Calculated properties

As-on-Si substitution with 3 Ti, 2 Ge and 1 Si neighbours at the a-Ti0.62(Si,Ge)0.38-on-Si0.5Ge0.5 contact (layer 1, site 1, sample 3) | r²SCAN (VASP, relaxed) | segregation energy with respect to a bulk site: -1.30 eV | change in electron Schottky barrier height: -0.0925 eV | volume expansion caused by the dopant: 2.03 Å³
oxygen adsorbed on a single atomic layer of platinum on iridium (111) after a dose of 2 langmuir of O2 at 450 kelvin | PET-MAD (a learned potential) | differential adsorption energy ΔE_diff of the last O adatoms: -1.02 eV | ⟨E_ads(O)⟩: -1.47 eV
a Σ9(221) grain boundary in Mo | r2SCAN | interfacial energy of the grain boundary: 2.27 J m⁻² | GB excess volume: 0.272 Å | GB resistance-area product (RA): 0.8632 fΩ m²
the insertion of BCl into H3C-SiF3 | OrbMol (a learned potential, on PBE0 structures) | barrier to insertion: 70.62 kJ/mol | energy of reaction: -221.82 kJ/mol | singlet-triplet energy difference of the attacking reactant: 203.64 kJ/mol
P hopping along Si³⁺-O-Si³⁺ at a Si(110)/SiO2 interface, model E (across 21: Si-O-Si 139°) | HSE06 (VASP, on a learned potential's structure) | formation energy (reference: atom in c-Si): 4.24 eV | reaction energy ΔE for the diffusion step: 0.654 eV
C migration along O-Si⁴⁺-O at the Si(110)/SiO2 interface under +5.2% strain (model A, around site 8, Si-O-Si angles 129° and 153°) | PET-MAD (a learned potential) | reaction energy ΔE for the diffusion step: -0.710 eV | activation energy for migration: 1.63 eV
Ga-doped a-Ti0.33Si0.67/Si contact (sample 1, dopant on Si site 1 in plane 4, with 4 Si neighbors) | r²SCAN (VASP, unrelaxed) | segregation energy with respect to a bulk site: -0.212 eV | change in electron Schottky barrier height: 0.637 eV
Se-on-Si substitution with 4 Ti, 1 Ge and 2 Si neighbours at the a-Ti0.50(Si,Ge)0.50-on-Si0.5Ge0.5 contact (layer 1, site 4, sample 2) | r²SCAN (VASP, relaxed) | segregation energy with respect to a bulk site: -1.65 eV | change in electron Schottky barrier height: -0.0573 eV | volume expansion caused by the dopant: 15.3 Å³
Σ13(510) Cu GB (variant 2) with C_Cu at the tight site | PET-MAD (a learned potential) | average segregation energy per defect: -0.778 eV | interfacial energy of the grain boundary: 0.655 J m⁻² | GB excess volume: 0.372 Å
Cu Σ5(210) GB + 2 O_i (sites 1, 2) in a ×2 cell | PET-MAD (a learned potential) | average segregation energy per defect: -0.994 eV | interfacial energy of the grain boundary: -0.144 J m⁻² | GB excess volume: 0.832 Å
H hopping along NH(for O)-Ga(for Si⁴⁺)-O in amorphous SiO2, model A (around 12: Si-O-Si 123° and 154°) at +5.0% strain | PET-MAD (a learned potential) | reaction energy ΔE for the diffusion step: 0.975 eV | activation energy for migration: 1.26 eV
In_Si impurity at film site 10 in wide sample 10 of the Si/a-Ti0.50Si0.50 interface (local coordination 4 Ti + 3 Si) | r2SCAN | volume expansion caused by the dopant: 10.4 Å³ | energy change remaining after removal of the dopant: 0.00018 eV | absolute residual volume change after dopant removal: 0.36 Å³
Σ5 twist (100) grain boundary in Cu with S in hole 1 and S for its tight atom | r2SCAN | average segregation energy per defect: -0.488 eV | interfacial energy of the grain boundary: 0.337 J m⁻² | GB excess volume: 1.07 Å
B in a void of the film (site 1, with no as neighbours) at a contact of amorphous Ti0.33Si0.67 on Si, sample 2 | r²SCAN (VASP, relaxed) | segregation energy with respect to a bulk site: -0.861 eV | change in electron Schottky barrier height: -0.227 eV | volume expansion caused by the dopant: 1.30 Å³
a (11-24) grain boundary in Ru with C in hole 1 | r2SCAN | average segregation energy per defect: -1.53 eV | interfacial energy of the grain boundary: 1.18 J m⁻² | GB excess volume: 0.467 Å | GB resistance-area product (RA): 0.6282 fΩ m²
Cu hopping along Si⁰-Si³⁺-S(for O) at a Si(111)/SiO2 interface, model E (entry 33: Si-Si 2.43 Å, Si-O-Si 131°) | r²SCAN (CP2K, on a learned potential's structure) | reaction energy ΔE for the diffusion step: 0.0785 eV | activation energy for migration: 0.0785 eV
Si hopping along Si²⁺-O-Ge(for Si³⁺) at a Si(001)/SiO2 interface, model A (across 20: Si-O-Si 147°) | PET-MAD (a learned potential) | formation energy (reference: atom in c-Si): 3.06 eV | reaction energy ΔE for the diffusion step: -2.01 eV
In for Si in the film (site 1, with 3 Ti and 3 Ge as neighbours) at a contact of amorphous Ti0.33(Si,Ge)0.67 on Si0.5Ge0.5, sample 4 | PET-MAD (a learned potential, unrelaxed) | segregation energy with respect to a bulk site: -0.0969 eV
B for Si in plane 3 (site 2, with 2 Ge and 2 Si as neighbours) at a contact of amorphous Ti0.62(Si,Ge)0.38 on Si0.5Ge0.5, sample 1 | a tunnelling model on r²SCAN (VASP, unrelaxed) | base-10 logarithm of the contact resistivity in Ω·cm²: -9.34
Ga for Si in plane 2 (site 1, with 3 Ge and 1 Si as neighbours) at a contact of amorphous Ti0.50(Si,Ge)0.50 on Si0.5Ge0.5, sample 4 | a tunnelling model on r²SCAN (VASP, relaxed) | base-10 logarithm of the contact resistivity in Ω·cm²: -9.16
Σ7(123) grain boundary in W with O in hole 1 and O in hole 3, in a 2-fold cell | PET-MAD (a learned potential) | average segregation energy per defect: -3.10 eV | GB excess volume: 0.452 Å
O–Si(IV)–O migration pathway of lithium at the interface between Si(001) and SiO2 (structure B strained by -1.5%, around site 32, Si–O–Si bridges of 157° and 152°) | PET-MAD (a learned potential) | formation energy (reference: atom in c-Si): -1.18 eV | reaction energy ΔE for the diffusion step: -0.145 eV
O on a monolayer Ta skin over a Nb interlayer on Ta(110) | BEEF-vdW (Quantum ESPRESSO, free layers: 2, k points: 12, layers: 4, spin orbit: False) | O adsorption energy at 1/4 ML coverage: -4.95 eV | Δφ(θ = 1/4 ML): -0.28 eV
Si-decorated Ir Σ5(310) grain boundary (one Si atom in each of interstitial voids 1 and 2) | PET-MAD (a learned potential) | average segregation energy per defect: -1.15 eV | GB excess volume: 1.12 Å